DFT results

crystal & system & functional & remark & result \\
\hline
bare cubic TaN(100), distorted & reaction HfCp(OMe)3 → Hf(C5H5)(OMe)2* + OMe* (HfCp(OMe)3 = (cyclopentadienyl)trimethoxohafnium), 1.54 nm² cell & rev-vdW-DF2//r2SCAN+rVV10 & r2SCAN+rVV10 missed its lab check on barriers; a structure isn't fully relaxed; its electronic state is in doubt; the ideal slab's distortion is peculiar to this cell & energy barrier with respect to the adsorbed state 1.79 eV; energy of the transition state with respect to the separated reactants -2.13 eV \\
amorphous HfO$_2$ surface bearing 6.7 OH groups per nm² & reaction Ge2H6 → GeH2(GeH3)* + H*, in-plane cell area 1.19 nm² & r2SCAN+rVV10 & this method missed its lab check on barriers; one patch of a glass that a learned potential made; other bonds change too & energy barrier with respect to the adsorbed state 1.44 eV; energy of the transition state with respect to the separated reactants 0.81 eV \\
clean (100) surface of TiN & reaction [C8H17O3P]H* + MoCl5 → [C8H17O3P]MoCl4* + HCl at a full inhibitor layer of octylphosphonic acid (bound by OctPO3H2 → PC8H18O3* + ½ H2; 5.0 per nm²), less one molecule per cell,, in-plane cell area 1.78 nm² & optB88-vdW//r2SCAN+rVV10 & not checked against measurements; an unconfirmed saddle; the adsorbed precursor is ionized, so this holds only at about one per cell & energy barrier with respect to the adsorbed state 1.74 eV \\
bare Ru(0001) surface & reaction C4H7O2* + H2 → nPrCOOH + H* at a full inhibitor layer of butanoic acid (bound by nPrCOOH → C4H7O2* + ½ H2; 6.3 per nm²), in-plane cell area 1.57 nm² & optB88-vdW//r2SCAN+rVV10 & r2SCAN+rVV10 missed its lab check on layers' densities and losses & energy barrier with respect to the adsorbed state 0.93 eV; energy of the transition state with respect to the separated reactants 0.65 eV; reaction energy to the adsorbed products, relative to the separated reactants 0.35 eV; ΔE$_r$ for non-interacting reactants going to non-interacting products 1.59 eV; annealed-surface reaction energy, separated reactants to separated products 1.42 eV; byproduct desorption energy, E$_{des}$ 1.24 eV \\
low-cristobalite SiO$_2$(101) carrying 4.9 single (non-geminal) silanols per nm² & reaction O-H* + Ru(tmm)(CO)3 → O-Ru(CO)3(tmm·H)* (Ru(tmm)(CO)3 = tricarbonyl(trimethylenemethane)ruthenium), in-plane cell area 1.63 nm² & HSE06-D3(BJ)//r2SCAN+rVV10 & r2SCAN+rVV10 missed its lab check on barriers; the saddle may be that of another motion & energy barrier with respect to the adsorbed state 1.22 eV; energy of the transition state with respect to the separated reactants 0.57 eV \\
bare Cu(111) surface & reaction Ir(MeCp)(chd) → Ir(MeCp)* + chd* (Ir(MeCp)(chd) = (1,3-cyclohexadiene)(methylcyclopentadienyl)iridium), in-plane cell area 0.88 nm² & optB88-vdW//r2SCAN+rVV10 & r2SCAN+rVV10 missed its lab check on barriers & energy barrier with respect to the adsorbed state 0.87 eV; energy of the transition state with respect to the separated reactants 0.05 eV \\
amorphous MoO3 with 4.1 OH per nm² (a model of molybdenum's native oxide) & reaction [C5H4N]H* + HfCl4 → [C5H4N]HfCl3* + HCl at a full inhibitor layer of pyridine (bound by pyridine → C5H4N* + H*; 2.0 per nm²), 1.46 nm² cell & optB88-vdW//r2SCAN+rVV10 & not checked against measurements; from a constrained structure, not a true saddle; its electronic state is in doubt; one patch of a glass that a learned potential made & energy barrier with respect to the adsorbed state 2.05 eV \\
β-Si3N4(0001) with 6.0 OH and 6.0 NH per nm², carrying the product of Ru(chd)(CO)3 → Ru(chd)(CO)2* + CO & reaction Ru(chd)(CO)2* + H2 → Ru(chd)(CO)(H2)* + CO, 1.50 nm² cell & rev-vdW-DF2//r2SCAN+rVV10 & not checked against measurements; the reference surface relaxed to a lower form; the slab has a lower form & energy barrier with respect to the adsorbed state 1.56 eV; energy of the transition state with respect to the separated reactants 1.49 eV; maximum activation energy from any minimum along the reaction path 1.69 eV; reaction energy to the adsorbed products, relative to the separated reactants 1.32 eV; ΔE$_r$ for non-interacting reactants going to non-interacting products 1.35 eV; byproduct desorption energy, E$_{des}$ 0.03 eV \\
bare Mo(110) surface & reaction HfCp2Me2 → Hf(C5H5)2Me* + Me* (HfCp2Me2 = bis(cyclopentadienyl)dimethylhafnium), in-plane cell area 1.12 nm² & rev-vdW-DF2//r2SCAN+rVV10 & r2SCAN+rVV10 missed its lab check on barriers; a higher saddle may lie on the way; a lower path may exist; other bonds change too; the adsorbed molecule has a nearly broken bond & energy barrier with respect to the adsorbed state 0.00 eV \\
bare Pt(111) surface & reaction C5H7O2* + H2 → Hacac + H* at a full inhibitor layer of acetylacetone (enol) (bound by Hacac → C5H7O2* + ½ H2; 2.4 per nm²), in-plane cell area 1.67 nm² & rev-vdW-DF2//r2SCAN+rVV10 & r2SCAN+rVV10 missed its lab check on layers' densities and losses; the saddle may be that of another motion & energy barrier with respect to the adsorbed state 0.38 eV; energy of the transition state with respect to the separated reactants 0.31 eV; maximum activation energy from any minimum along the reaction path 0.91 eV \\
AlN(0001), with NH2 on three in four of the top Al atoms and NH3 on the rest, carrying the product of N-H* + MoO2(acac)2 → N-MoO(OH)(acac)2* & reaction MoO(OH)(acac)2* + H2 → (MoO(OH)(acac)2·H2)* (with its H-H bond parted), in-plane cell area 1.00 nm² & optB88-vdW//r2SCAN+rVV10 & not checked against measurements; the path was followed in a higher electronic state; the polar slab has an unscreened field; the precursor's own reaction is doubtful; the reference surface relaxed to a lower form & energy barrier with respect to the adsorbed state 1.73 eV; energy of the transition state with respect to the separated reactants 1.55 eV \\
amorphous Al$_2$O$_3$ surface bearing 7.2 OH groups per nm² & reaction O-[C3H9Si]* + MoO2(acac)2 → O-MoO(acac)2(O[C3H9Si])* (MoO2(acac)2 = bis(acetylacetonato)dioxomolybdenum) at a full inhibitor layer of (dimethylamino)trimethylsilane (bound by SiMe3(NMe2) + H* → SiC3H9* + C2H7N; 2.7 per nm²), less one molecule per cell,, in-plane cell area 1.11 nm² & ωB97M-V//r2SCAN+rVV10 & not checked against measurements; an unconfirmed saddle; crowded by its periodic images; one patch of a glass that a learned potential made; the slab has a lower form & energy barrier with respect to the adsorbed state 2.55 eV \\
dimerized (100) face of Si$_{0.5}$Ge$_{0.5}$ (2×1 reconstruction, every dimer atom singly H-terminated) & reaction Ge-H* + Si3H8 → Ge-SiH2(SiH3)* + SiH4, in-plane cell area 1.22 nm² & optB88-vdW//r2SCAN+rVV10 & r2SCAN+rVV10 missed its lab check on barriers; one random arrangement of the alloy & energy barrier with respect to the adsorbed state 1.88 eV; energy of the transition state with respect to the separated reactants 1.28 eV \\
W(110), with half a layer of O in threefold hollows (2×1) & reaction RuCp2 → Ru(C5H5)* + C5H5* (RuCp2 = bis(cyclopentadienyl)ruthenium), 1.13 nm² cell & optB88-vdW//r2SCAN+rVV10 & r2SCAN+rVV10 missed its lab check on barriers; a lower path may exist; the saddle may be that of another motion & energy barrier with respect to the adsorbed state 1.51 eV; energy of the transition state with respect to the separated reactants 0.75 eV \\
dimerized Si(100)-(2×1) slab bearing one NH$_2$ per dimer along one side of the row and one H per dimer along the other & reaction N-H* + Ru(dmbd)(CO)3 → N-Ru(CO)3(dmbd·H)* (Ru(dmbd)(CO)3 = tricarbonyl(2,3-dimethylbutadiene)ruthenium), in-plane cell area 1.18 nm² & rev-vdW-DF2//r2SCAN+rVV10 & r2SCAN+rVV10 missed its lab check on barriers; a lower path may exist & energy barrier with respect to the adsorbed state 1.67 eV; energy of the transition state with respect to the separated reactants 1.11 eV \\
clean (010) surface of orthorhombic NiSi (Pnma, b < a and b < c) & reaction RuCp2 → C10H9Ru* + H* (by C-H scission; RuCp2 = bis(cyclopentadienyl)ruthenium), in-plane cell area 1.13 nm² & RPBE//r2SCAN+rVV10 & r2SCAN+rVV10 missed its lab check on barriers; a higher saddle may lie on the way; crowded by its periodic images; the adsorbed molecule has a nearly broken bond; the slab has a lower form & energy barrier with respect to the adsorbed state 1.71 eV \\
model Ru native oxide: disordered RuO$_2$ overlayer on Ru(0001), 3.8 OH per nm² & reaction RuCpEt(CO)2 → C9H9O2Ru* + H* (by C-H scission; RuCpEt(CO)2 = dicarbonyl(cyclopentadienyl)(ethyl)ruthenium), in-plane cell area 1.57 nm² & rev-vdW-DF2//r2SCAN+rVV10 & r2SCAN+rVV10 missed its lab check on barriers; its electronic state is in doubt; one patch of a glass that a learned potential made & energy barrier with respect to the adsorbed state 0.61 eV; energy of the transition state with respect to the separated reactants -0.20 eV \\